| formula | symmetry | theory | atomic volume [Å^3/atom] |
|---|---|---|---|
| Y₂Mo₁₀Rh₃ | I4/mmm | DFT-PBEsol | 16.3 |